Simulation summary

the reaction CH3CH2OH* → CH3CHOH* + H* on Ru(0001) precovered with 1.3 dmpd per nm², 1.59 nm² cell, dmpd: 2,4-dimethylpentadienyl; rev-vdW-DF2 (remark: this method missed its lab check on clean surfaces' barriers); activation energy from the adsorbed reactant 0.68 eV; Ea,rev (from separately adsorbed products) 0.85 eV